compound; space group; case; theory; remark; result; expt.
LaSeO₃F; P1̄; -; DFT-PBEsol; -; electron effective mass m* 2.73 m₀; -
SrLiAs; P6̄m2; -; r2SCAN+SOC; -; electron effective mass m* 0.78 m₀; -
Zr₂SSe₂Te; P3m1; -; r2SCAN+SOC; -; density of states within about 0.2 eV of the Fermi energy 0.154 states/eV per atom; -
MgBeGe₂As₄; I4̄; -; rSCAN; -; electron effective mass m* 0.21 m₀; -
CaAl₂S₄; P4̄2m; -; MS2; -; volume 25 Å³ per atom; -
GaAlN₂; P3m1; +2.4% isotropic strain within the (101̄0) plane; SevenNet-l3i5+D3(BJ) (machine-learned potential); -; volume 11 Å³ per atom; -
β-RbSiH₃; -; -; rSCAN; -; volume 18 Å³ per atom; -
CaLa₂Ru; R3̄m; -; DFT-PBEsol; -; bulk modulus B 25 GPa; -
MgYCuZn; F4̄3m; lattice parameters set to MgScCuZn values; WC; -; "density of states within about 0.2 eV of the Fermi energy 0.477 states/eV per atom; mean Fermi speed 5.269 10⁵ m/s"; -
InAlNSb; R3m; -; DFT-PBEsol; -; density of states within about 0.2 eV of the Fermi energy 0.398 states/eV per atom; -
Al₃Ga₂Sb₂As₃; Cm; biaxially strained by +1% in the (001) plane, cell otherwise fixed; hybrid DFT (HSE06); without LO-TO splitting; maximum zone-center phonon frequency (no LO-TO splitting) 349 cm^-1; -
Gd₃AlC; Pm3̄m; biaxially strained by -3.6% in the (001) plane, cell otherwise fixed; DFT-PBEsol; -; magnetic moment 4.2 μB/atom; -
Ti₂WAl; P4/mmm; -; DFT (r2SCAN); -; computed band gap 0.0 eV; -
MgCuVO₄; Cmcm; -; r2SCAN+D3(BJ)-ATM; -; E_f -2.3 eV atom⁻¹; -
MoMnAl; I4mm; -; HISS; -; "C13 143.0 GPa; C33 330.2 GPa; C44 137.4 GPa; Poisson's ratio (Hill) 0.235; polycrystalline P-wave velocity 7.281 km/s; polycrystalline shear wave velocity 4.285 km/s"; -
CdI2-type SiS₂; P3̄m1; +3% isotropic strain within the (0001) plane; BEEF-vdW; -; lowest zone-centre optic mode frequency (negative when imaginary) 221.1 cm^-1; -
MgSrZn₂O₄; I4̄2m; -; SevenNet-l3i5 (machine-learned potential); -; E_f -2.0 eV atom⁻¹; -
InAu₂ZnAl; P3m1; -; PBEsol+D3(BJ); -; volume 18 Å³ per atom; -
CsNbBr6; R-3m; -; DFT (r2SCAN); without LO-TO splitting; maximum zone-center phonon frequency (no LO-TO splitting) 243 cm^-1; -
Ti2Mn2AlGa3; I4mm; -; MACE-MPA-0 (machine-learned potential); -; "polycrystalline shear wave velocity 3.145 km/s; Debye temperature from elastic wave velocities 425.1 K"; -
Cd₂SiO₄; I4/mmm; lattice parameters set to Sr₂SiO₄ values; DFT-PBEsol; doubtful: the gap is so narrow that the bands may be crossed or inverted; computed E_g^dir 1.207 eV; -
NiAs-type PtSn; P63/mmc; +1.5% biaxial strain in the (0001) plane, other dimensions held; HISS; -; computed band gap 0.0 eV; unstrained PtSn (B8_1, P63/mmc): band gap 0 eV (a metal, no gap)
chalcopyrite AgGaS2; I-42d; -3% biaxial strain in the (110) plane; optB88-vdW; -; computed E_g^dir 1.123 eV; unstrained AgGaS2 (chalcopyrite, I-42d): band gap 2.64 eV
LuCuOTe; P4/nmm; -; HISS; -; bulk modulus B 84 GPa; -
MgAl₂ZrO₆; P3̄m1; -; r2SCAN+rVV10; doubtful; orientationally averaged effective hole mass (harmonic average) 2.103 m₀; -
RbCdSbBr₃Cl₃; P1; -; PET-OMAD-S (machine-learned potential); without LO-TO splitting; maximum zone-center phonon frequency (no LO-TO splitting) 223 cm^-1; -
MoCo₄Rh₂Ga; P4/mmm; -; DFT-PBEsol; -; "polycrystalline shear wave velocity 3.537 km/s; Debye temperature from elastic wave velocities 513.6 K"; -
B₅N₃P₂; Imm2; -; TASK; -; orientationally averaged effective hole mass (harmonic average) 0.322 m₀; -
Be₃HgTe₄; P4̄3m; -; hybrid DFT (HSE06); -; lowest zone-centre optic mode frequency (negative when imaginary) 54.69 cm^-1; -
In₃Ga₃P₅As; P3m1; -; DFT (r2SCAN); -; computed band gap 0.6 eV; -
HfTiPd₂W₂; Imm2; uniaxial [010] strain of +2.25%; HSE12s; without LO-TO splitting; maximum zone-center phonon frequency (no LO-TO splitting) 278 cm^-1; -
Ga2AlBP4; P3m1; -1.5% biaxial strain in the (10-10) plane; DFT (r2SCAN); without LO-TO splitting; maximum zone-center phonon frequency (no LO-TO splitting) 714 cm^-1; -